First-principles data

Within r2SCAN+U, lithium lanthanum copper oxide (LiLaCu₂O₄) (space group I4/mmm) is found to have a ΔH_f of -1.87 eV/atom. ScOF (space group P2₁/m) (temperature: 300) was studied in DFT-r2SCAN, where its largest principal value of the r2SCAN BTE lattice thermal conductivity tensor at 300 K equals 11.79 W/m-K, its directionally averaged lattice thermal conductivity κ_l at 300 K for a monoisotopic composition (Peierls–Boltzmann equation, r2SCAN) equals 11.08 W/m-K, its Γ_4ph/Γ_total of heat-carrying phonons at 300 K (r2SCAN, BTE) equals 5.0 %, its phonon mean free path at which the normalized cumulative κ_L reaches 0.5 (BTE with r2SCAN, T = 300 K) equals 23.6 nm, its phononic thermal conductivity κ_ph parallel to the crystallographic a axis at 300 K from the BTE at the r2SCAN level equals 10.20 W/m-K and its phonon thermal conductivity along b at 300 K from r²SCAN Boltzmann transport calculations equals 11.79 W/m-K.